DFT results

According to HSE06//r2SCAN+rVV10, the removal of one surface atom as SiH2(g) on initially bare Si(100), with buckled dimers (p(2×2)), after adsorbing 1.7 H per nm² (1.18 nm² cell) (remark: not checked against measurements; an upper bound) has an energy cost of removal at the easiest site found, with any ligands abstracted from the surface of 6.45 eV.